With r²SCAN, we obtain for molybdenum at the coincidence-lattice interface between the (111) face of Rh and the (001) face of TiN (1 solute per 1.00 nm², 16:11 surface unit cell match, twist angle 4.3°, TiN strain 2.4% and -0.8%) (remark: not checked against measurements; an idealized interface, with no sites tried inside the TiN; the host has moments that may be an artifact) a free-surface segregation energy from a substitutional site in bulk Rh (negative if bound) (solute on the Rh fracture surface) of -0.31 eV.